{"compound": "aqueous [TaOF5]²⁻", "system": "octahedral, singlet", "method": "B3LYP-D4/C-PCM with 12 explicit outer waters", "d_avg(Ta–F) [Å]": 1.996, "mean bond length ⟨Ta–O_oxo⟩ [Å]": 1.794, "no. of H-bonds donated to outer H₂O": 0.00, "n_HB accepted from outer-shell waters": 7}
{"compound": "aqueous [TaF7]²⁻", "system": "capped trigonal prismatic, singlet", "method": "B3LYP-D4/C-PCM with 12 explicit outer waters", "d_avg(Ta–F) [Å]": 1.984, "no. of H-bonds donated to outer H₂O": 0.00, "n_HB accepted from outer-shell waters": 8}